Calculated properties

trigonal Ba<sub>3</sub>MnNb<sub>2</sub>O<sub>9</sub> (P-3m1), neutral oxygen vacancy (V<sub>O</sub>) (next to 1 Mn and 1 Nb), simulation box of 30 atoms
functional: DFT-PBEsol
computed largest spacing between adjacent energy levels near the Fermi level: 0.376 eV
computed occupied-unoccupied gap: 0.000 eV

rhombohedral Sr<sub>3</sub>InRhO<sub>6</sub> (R-3c), rhodium-site nickel (Ni<sub>Rh</sub>), 1/4 substitution
functional: DFT-HSE06
computed largest spacing between adjacent energy levels near the Fermi level: 2.076 eV
computed occupied-unoccupied gap: 1.273 eV
net spin magnetic moment per cell: 1 Bohr magnetons
largest local spin magnetic moment μ<sub>spin</sub>: 0.957 Bohr magnetons